Simulation summary

| Crystal | Space group | Functional | Result |
|---|---|---|---|
| Mg2Rh5CuSi2 | P4/mbm | DFT-r2SCAN | Rh 4d PDOS per atom integrated over occupied states 8.6; occupied Rh 4d band centre relative to E_F -2.69 eV; Cu 3d PDOS per atom integrated over occupied states 9.7; occupied Cu 3d band centre relative to E_F -2.24 eV; Si 3p PDOS per atom integrated over occupied states 2.8; occupied Si 3p band centre relative to E_F -4.73 eV |
| GaSnTaO6 | P-31c | DFT-r2SCAN | splitting of the top two valence bands 0.00 eV |
| C2H6BiN9OS | P-1 | r2SCAN+rVV10 | electron effective mass parallel to the layers 1.3 m_e; electron DOS effective mass 3.8 m_e; 300 K effective density of conduction-band states N_C 1.8e+20 cm⁻³; energy separation between the two lowest conduction bands 0.18 eV; effective hole mass 3.4 m_e; m_h* (∥ layers) 2.7 m_e |
| YVB4 | Pbam | DFT-r2SCAN | rigidity modulus 204 GPa; Young's modulus (Y) 464 GPa; Poisson's ratio ν 0.14; crystal density 5.07 g/cm³; bulk modulus of elasticity 213 GPa; elastic anisotropy (universal index) 0.15 |
| Cs2CdBiH | P21/m | r2SCAN+rVV10 | heat of formation -0.4 eV/atom |
| C14H12Br2O2 | C2/c | r2SCAN+rVV10 | heat of formation -0.1 eV/atom |
| ZnGa3Al4 | Imm2 | DFT-r2SCAN | resistivity × MFP, worst axis 10.2 ×10⁻¹⁶ Ω m² |
| Sr2Zn3InAl4 | P-4m2 | DFT-r2SCAN | size of the In NMR quadrupolar coupling C_Q 164 MHz; frequency of the uppermost In NQR line 27.3 MHz |
| NiInGaF6 | P312 | r2SCAN+U | ⟨q_Bader⟩(Ni) 1.49 e; ⟨q_Bader⟩(In) 0.99 e; ⟨q_Bader⟩(Ga) 2.18 e; ⟨q_Bader⟩(F) -0.78 e |
| Co2ZnIn5 | P42/m | DFT-r2SCAN | μ_0M 0.074 T; spin polarization P at the Fermi energy 80 % |
| VPt8Ga2 | C2/m | DFT-r2SCAN | heat of formation -0.4 eV/atom |
| CdTcO4Br | C2/m | DFT-r2SCAN | pressure derivative of the band gap -377 meV/GPa; calculated slope of E_g versus the natural logarithm of volume 5.09 eV; calculated a_V (lowest direct gap) 4.89 eV; bulk modulus of elasticity 13.5 GPa |
| Mg6Ga5Al | Immm | DFT-r2SCAN | C_abs/V of a small sphere in water (400–700 nm) 7.7 μm²/μm³; C_abs/V of a small sphere in water (700–1350 nm) 2.4 μm²/μm³ |
| Ac2H4Te | R-3m | DFT-r2SCAN | energy above the ground-state hull 0.0 meV per atom; cohesion energy 3.70 eV/atom; crystal density 7.36 g/cm³; formation energy E_f calculated with spin–orbit coupling (SOC) -1.032 eV/atom |
| Tl3TaSe3S | R3m | DFT-HSE06 | calculated band gap E_g 2.7 eV |
| YIr2Ge2 | I4/mmm | DFT-r2SCAN | Re ε_r at 633 nm wavelength 5.1; Im(ε) at 633 nm 16 |